Computed values

* Mg4Rh2PdAu (space group #166): r2SCAN shortest Mg–Pd distance 2.67 angstrom, shortest Mg–Rh distance 2.69 angstrom, shortest Mg–Au distance 2.73 angstrom
* La3SbI3 (space group I4132): r²SCAN+rVV10 intensity reflection coefficient at 450 nm 15 %, intensity reflection coefficient at 550 nm 15 %, intensity reflection coefficient at 633 nm 18 %, intensity reflection coefficient at 650 nm 18 %
* CoAsP (space group #14): r2SCAN bulk modulus B 158 GPa
* YIr2Ge2 (space group #139): r2SCAN unscreened Drude plasma energy 4.34 eV, lowest principal unscreened plasma frequency 3.59 eV, lowest plasmon energy 17.29 eV, solar absorptance αs (opaque) 48 %, luminous transmittance of a 10 nm thick film 32 %, hyperbolic bandwidth 0.00 eV
* brookite titanium dioxide (space group #61): r2SCAN average electron effective mass 1.50 m_e [lab value: TiO2 (anatase, I41/amd): electron mass = 1 m_e (smallest effective mass, slightly oxygen-deficient)]
* infinite-layer SrFeO2 (space group #123): r²SCAN+U energy offset ΔE to the next same-spin valence band 0.54 eV
* Ca2LaSi6 (space group #191): r2SCAN ε2^inter(3 eV) 9.3, ε2^inter(5 eV) 9.2
* AgTa3S6 (space group #193): r2SCAN elastic shear modulus 29.5 GPa, Young's modulus 77.0 GPa, Poisson ratio (ν) 0.30, ρ 7.06 g/cm³, modulus of hydrostatic compression 54.1 GPa, elastic anisotropy (universal index) 5.9
* Y3Ru2Ga3 (space group #63): r2SCAN ε2^inter(0.5 eV) 60, ε2^inter(0.75 eV) 38, ε2^inter(1 eV) 32, ε2^inter(1.25 eV) 29, ε2^inter(1.5 eV) 28, ε2^inter(2 eV) 21
* TaNb14Ir (space group Cmmm): r2SCAN Ta 5d projected DOS at the Fermi level (states/eV per Ta atom) 1.09, Nb 4d projected DOS at the Fermi level (states/eV per Nb atom) 1.01, Ir 5d projected DOS at the Fermi level (states/eV per Ir atom) 0.34
* Mn2Fe3W(PO4)6 (space group #146): r²SCAN+U number of 3p electrons per phosphorus atom in filled states 1.0, DOS-weighted average of E − E_VBM over occupied P 3p states -6.15 eV, number of 2p electrons per oxygen atom in filled states 5.1, DOS-weighted average of E − E_VBM over occupied O 2p states -3.99 eV
* LaAg8Ga4 (space group I4/mmm): r2SCAN zz component of the La electric-field-gradient tensor in its principal axis system -0.64 ×10²¹ V/m², EFG asymmetry (La) 0.00, La NQCC (absolute value) 3.18 MHz, highest nuclear quadrupole resonance frequency of lanthanum 0.681 MHz, zz component of the Ga electric-field-gradient tensor in its principal axis system -3.12 ×10²¹ V/m², EFG asymmetry (Ga) 0.07